compound  system  method  remark  result
single gas-phase pair of neutral As and Pb atoms  spin treatment: unrestricted, state: lowest found  scalar-relativistic r2SCAN  spin-contaminated, so the true ground state's may differ  net unpaired electron count at an internuclear distance of 0.4 Å 1
SrTiO₃ perovskite  (110) film clamped to the lattice of SrVO3, space group Imm2, pseudocubic axes a ≤ b, single domain at 0 K and fixed strain  r2SCAN+rVV10 with PBEsol's Born charges and ε∞  this method missed its lab check; functionals disagree on whether it's polar; seems to include a switch that may be irreversible; the cell is polar, so this may be a frozen ferroelectric's response; omits the quantum motion that keeps real SrTiO3 non-polar  through-thickness large-signal dielectric constant κ for a ±1 MV/cm field swing 248; electric-field-induced polarisation at 1 MV/cm along the stiffer of the two film-normal directions 16.72 μC/cm²; ESD (1 MV/cm, field normal to film, stiffer sense) 5.67 J/cm³